At the r2SCAN+rVV10 level, Pd4NiAl5 in P4/mmm shows an atomic volume of 13.6 A^3/atom.
According to DFT (r2SCAN), Sc2Si3Ge3 in C2/m has an atomic volume of 17.6 A^3/atom.
At the r2SCAN+D3(BJ) level, NiSeS in R-3m shows an atomic volume of 17.0 A^3/atom.
According to hybrid DFT (HSE06), BaBeAsH in P3m1 has an atomic volume of 18.3 A^3/atom.
At the DFT (r2SCAN) level, Hf2TiGe2 in P4/mbm shows an atomic volume of 17.9 A^3/atom.
According to DFT (r2SCAN), Rh2PtIn in I4/mmm has an atomic volume of 15.5 A^3/atom.
At the DFT (r2SCAN) level, Ca2LaNbO6 in C2/m shows an atomic volume of 14.3 A^3/atom.
According to MACE-MPA-0 (machine-learned potential), Fe4CoNi3Pt4 in Imm2 has an atomic volume of 13.1 A^3/atom.
According to PET-OMat-S (machine-learned potential), Sr2MoAgO6 in C2/m has an atomic volume of 14.2 A^3/atom.
According to DFT (PBEsol), Pt2Au2Cu3 in P-1 (remark: doubtful: it relaxed to a cell whose proportions differ from the given one's by over 8%) has an atomic volume of 14.2 A^3/atom.
According to DFT (PBEsol), PtSbSe in P3m1 has an atomic volume of 21.3 A^3/atom.
At the PET-MAD-S 1.6 (machine-learned potential) level, PdAu2Zn6 in C2/m shows an atomic volume of 14.8 A^3/atom.
According to hybrid DFT (HSE06), Ca2PdPtIn in C2 has an atomic volume of 23.1 A^3/atom.
At the rVV10 level, SiGe3S4 in Cm shows an atomic volume of 24.1 A^3/atom.
According to hybrid DFT (HSE06), LiMgCl2Br in P21/m has an atomic volume of 23.0 A^3/atom.
At the hybrid DFT (HSE06) level, ordered In0.4Al0.6N in C2 shows an atomic volume of 12.2 A^3/atom.
According to DFT (r2SCAN), FeRh4Ni in Pm has an atomic volume of 13.2 A^3/atom.
According to MACE-MPA-0 (machine-learned potential), Ni4Au3In3 in P2/m has an atomic volume of 17.2 A^3/atom.
According to DFT (r2SCAN), NaLiMnI3Br in P1 has an atomic volume of 38.9 A^3/atom.
At the DFT (r2SCAN) level, ZrTaN3 in Pnma shows an atomic volume of 10.7 A^3/atom.
At the PET-OMat-S+D3(BJ) (machine-learned potential) level, ordered GaSe0.5S0.5 in Pmn2_1 shows an atomic volume of 23.0 A^3/atom.
According to PET-OMat-S (machine-learned potential), ordered Hg0.25Mg0.625Cd0.125Te in Pm has an atomic volume of 35.3 A^3/atom.
According to r2SCAN+D3(BJ), Ti2Sn3S6Se4 in C2/m has an atomic volume of 23.0 A^3/atom.
At the r2SCAN+D3(BJ) level, LiCdI3 in C2/m shows an atomic volume of 36.8 A^3/atom.